First-principles data

r2SCAN gives the (101) surface of Fe3CoSi4 (P1) a surface energy of 2.13 J/m².
r2SCAN, Reuss's bound at 300 K predicts that NiNb2 (#140) has a Reuss bulk modulus at 300 K by r2SCAN of 197.7 GPa.
r2SCAN+rVV10 predicts that Zn3CdSb8O16 (#5) has a net magnetic moment of 0.00 μB per atom.
r2SCAN gives Sn4Mn (#229) a density of 6.79 g/cm³, an energy above competing phases of 106 meV/atom, a cohesive energy of 3.17 eV/atom and a states at Fermi level of 0.41 per eV per atom.
r2SCAN+U with independent particles and r2SCAN+U's gap, where absorption reaches 1 per μm predicts that OsFeCa2O6 (#14) (gap: own, wavelength: 589, thickness: 50) has a photon energy at which absorption reaches 1 per μm of 1.31 eV.
r2SCAN with the gap of G0W0@r2SCAN, with independent particles predicts that zinc-blende AlP (#216) (gap: G0W0) has a highest principal long-wave refractive index of 2.63 and an energy of the single oscillator that stands for its dispersion of 6.2 eV.
r2SCAN gives the NiCo(111) surface (#141) a work function of 4.55 eV.
r2SCAN gives LaCaO2 (#166) a volume of 15.4 Å³ per atom.
r2SCAN+U+rVV10 predicts that CsNi2CoO6 (P-31m) (temperature: 300) has a lattice thermal conductivity along c at 300 K by the Boltzmann equation in r2SCAN+U of 2.14 W/(m K).
r2SCAN, for one domain at 0 K predicts that CuCaLiSiS4 (#7) has a size of the longitudinal piezoelectric coefficient d along c of 18.8 pC/N.
r2SCAN+U predicts that Nb4Cu2O11 (#4) has a volume of 12.5 Å³ per atom.
r2SCAN predicts that the Ti2K2Cs4O7(101) surface (#14) has an ionization potential of 3.11 eV.